Formula & Symmetry & System & Method & Remark & Result \\
\hline
TaC & Fm$\bar{3}$m & random distribution of H on the C sublattice, C-site fraction 24%, overall site fraction 12.0/100, no phonons, direction-averaged & LDA + Kubo-Greenwood on PBEsol geometries & not checked against measurements & residual (zero-temperature) resistivity 137 micro-ohm cm; ratio of residual resistivity ρ$_{0}$ to defect content 11 μΩ cm per % of sites \\
MoSi$_{2}$ (amorphous) & - & quenched from the melt, no thermal motion & PBEsol + Kubo-Greenwood & the same calculation in r2SCAN missed its lab check on glasses; the true value may be far higher, owing to localization; such Si-rich glasses come out far too low; a learned potential made the glass & ρ(T → 0) 388 micro-ohm cm \\
LiAl & Fd$\bar{3}$m & random distribution of Al on the Li sublattice, Li-site fraction 12%, overall site fraction 6.2/100, no phonons, direction-averaged & PBEsol + Kubo-Greenwood & not checked against measurements; over 15% unsure, as the sampled cells differ; a cell changed shape, which a film might not allow & residual (zero-temperature) resistivity 70.7 micro-ohm cm; ratio of residual resistivity ρ$_{0}$ to defect content 11 μΩ cm per % of sites \\
ZrN & Fm$\bar{3}$m & random distribution of Al on the Zr sublattice, Zr-site fraction 6%, overall site fraction 2.9/100, no phonons, direction-averaged & LDA + Kubo-Greenwood on PBEsol geometries & not checked against measurements & residual (zero-temperature) resistivity 12.3 micro-ohm cm; ratio of residual resistivity ρ$_{0}$ to defect content 4.3 μΩ cm per % of sites \\